Calculated properties

formula & space group & measured & theory & remark & result \\
\hline
potassium triiodomercurate & Pna21 & - & r2SCAN+rVV10 & - & highest phonon frequency 154 cm-1; highest longitudinal phonon frequency at gamma 154 cm-1; mean phonon frequency 71 cm-1; Debye temperature of the mean phonon frequency 137 K; widest phonon gap 17 cm-1; zero point energy 13.2 meV/atom \\
Ag4CuF5 & I4/m & - & DFT (r2SCAN) & has imaginary modes; may be too low, without LO-TO splitting & highest phonon frequency 620 cm-1 \\
HgZnTe2 & I-42d & - & r2SCAN+rVV10 & - & highest phonon frequency 196 cm-1; highest longitudinal phonon frequency at gamma 196 cm-1; mean phonon frequency 106 cm-1; Debye temperature of the mean phonon frequency 203 K; widest phonon gap 22 cm-1; zero point energy 19.7 meV/atom \\
neodymium chromite & Pnma & - & r2SCAN+U & - & highest phonon frequency 722 cm-1; mean phonon frequency 353 cm-1; Debye temperature of the mean phonon frequency 678 K; widest phonon gap 96 cm-1; zero point energy 65.7 meV/atom; isochoric specific heat at 298 K 0.394 J/(g K) \\
Ru3Al2B2 & Cmmm & - & DFT (r2SCAN) & - & highest phonon frequency 818 cm-1; mean phonon frequency 314 cm-1; Debye temperature of the mean phonon frequency 603 K; widest phonon gap 20 cm-1; zero point energy 58.4 meV/atom; isochoric specific heat at 298 K 0.374 J/(g K) \\
KPr(SeO4)2 & P21/c & - & DFT (r2SCAN) & - & highest phonon frequency 979 cm-1; highest longitudinal phonon frequency at gamma 979 cm-1; mean phonon frequency 372 cm-1; Debye temperature of the mean phonon frequency 714 K; widest phonon gap 259 cm-1; zero point energy 69.2 meV/atom \\
La2(CN2)NCl & Cmmm & - & DFT (r2SCAN) & - & highest phonon frequency 2171 cm-1; highest longitudinal phonon frequency at gamma 2165 cm-1; mean phonon frequency 399 cm-1; Debye temperature of the mean phonon frequency 766 K; widest phonon gap 716 cm-1; zero point energy 74.3 meV/atom \\
AgScP2O7 & P21/c & - & DFT (r2SCAN) & - & highest phonon frequency 1253 cm-1; highest longitudinal phonon frequency at gamma 1253 cm-1; mean phonon frequency 473 cm-1; Debye temperature of the mean phonon frequency 908 K; widest phonon gap 186 cm-1; zero point energy 88.0 meV/atom \\
calcium orthoplumbate & Pbam & - & DFT (r2SCAN) & - & highest phonon frequency 580 cm-1; highest longitudinal phonon frequency at gamma 580 cm-1; mean phonon frequency 298 cm-1; Debye temperature of the mean phonon frequency 571 K; widest phonon gap 0 cm-1; zero point energy 55.4 meV/atom \\
Sr2Mg12Sn7 & P-3 & - & DFT (r2SCAN) & has imaginary modes; may be too low, without LO-TO splitting & highest phonon frequency 269 cm-1 \\
BaAl2Te4 & P4/nbm & - & r2SCAN+rVV10 & - & highest phonon frequency 367 cm-1; highest longitudinal phonon frequency at gamma 367 cm-1; mean phonon frequency 146 cm-1; Debye temperature of the mean phonon frequency 280 K; widest phonon gap 111 cm-1; zero point energy 27.1 meV/atom \\
NiAlCrO4 & P4122 & - & r2SCAN+U & - & highest phonon frequency 810 cm-1; highest longitudinal phonon frequency at gamma 807 cm-1; mean phonon frequency 430 cm-1; Debye temperature of the mean phonon frequency 824 K; widest phonon gap 61 cm-1; zero point energy 79.9 meV/atom \\
trirutile nickel antimonate & - & - & r2SCAN+U & - & highest phonon frequency 797 cm-1; mean phonon frequency 403 cm-1; Debye temperature of the mean phonon frequency 773 K; widest phonon gap 62 cm-1; zero point energy 74.9 meV/atom; isochoric specific heat at 298 K 0.407 J/(g K) \\
holmium sesquisulfide & Pnma & - & DFT (r2SCAN) & - & highest phonon frequency 348 cm-1; mean phonon frequency 190 cm-1; Debye temperature of the mean phonon frequency 364 K; widest phonon gap 11 cm-1; zero point energy 35.3 meV/atom; isochoric specific heat at 298 K 0.270 J/(g K) \\
Sr3Cr2Ge3O12 & Ia-3d & - & r2SCAN+U & - & highest phonon frequency 796 cm-1; mean phonon frequency 376 cm-1; Debye temperature of the mean phonon frequency 721 K; widest phonon gap 91 cm-1; zero point energy 69.9 meV/atom; isochoric specific heat at 298 K 0.481 J/(g K) \\
In2Cr3O8 & C2/m & - & r2SCAN+U & has imaginary modes; may be too low, without LO-TO splitting & highest phonon frequency 704 cm-1 \\
Sr6TeSe3S2 & C2/m & - & r2SCAN+rVV10 & - & highest phonon frequency 245 cm-1; highest longitudinal phonon frequency at gamma 245 cm-1; mean phonon frequency 128 cm-1; Debye temperature of the mean phonon frequency 246 K; widest phonon gap 0 cm-1; zero point energy 23.8 meV/atom \\
alpha-magnesium orthosilicate & - & Debye temperature = 773 K (forsterite, calorimetric, from slope of T^3 law plot, low-temperature heat capacity) & DFT (r2SCAN) & - & highest phonon frequency 1076 cm-1; highest longitudinal phonon frequency at gamma 1076 cm-1; mean phonon frequency 469 cm-1; Debye temperature of the mean phonon frequency 899 K; widest phonon gap 178 cm-1; zero point energy 87.2 meV/atom \\
Nb4VS8 & P63/mmc & - & DFT (r2SCAN) & - & highest phonon frequency 415 cm-1; mean phonon frequency 269 cm-1; Debye temperature of the mean phonon frequency 516 K; widest phonon gap 22 cm-1; zero point energy 50.0 meV/atom; isochoric specific heat at 298 K 0.411 J/(g K) \\
Ag2NiSnF8 & P2/m & - & r2SCAN+U & - & highest phonon frequency 606 cm-1; highest longitudinal phonon frequency at gamma 606 cm-1 \\
silver(II) hexafluoroantimonate & P-1 & - & r2SCAN+rVV10 & - & highest phonon frequency 717 cm-1; highest longitudinal phonon frequency at gamma 717 cm-1; mean phonon frequency 298 cm-1; Debye temperature of the mean phonon frequency 571 K; widest phonon gap 51 cm-1; zero point energy 55.4 meV/atom \\
RuAsP & Pmn21 & - & DFT (r2SCAN) & - & highest phonon frequency 466 cm-1; highest longitudinal phonon frequency at gamma 466 cm-1; mean phonon frequency 258 cm-1; Debye temperature of the mean phonon frequency 495 K; widest phonon gap 0 cm-1; zero point energy 47.9 meV/atom \\
ZnIn2Te3S & P1 & - & r2SCAN+rVV10 & - & highest phonon frequency 307 cm-1; highest longitudinal phonon frequency at gamma 307 cm-1; mean phonon frequency 132 cm-1; Debye temperature of the mean phonon frequency 253 K; widest phonon gap 52 cm-1; zero point energy 24.5 meV/atom \\
Ba2CrWO6 & I4/mmm & - & r2SCAN+U & - & highest phonon frequency 804 cm-1; mean phonon frequency 303 cm-1; Debye temperature of the mean phonon frequency 581 K; widest phonon gap 73 cm-1; zero point energy 56.3 meV/atom; isochoric specific heat at 298 K 0.334 J/(g K) \\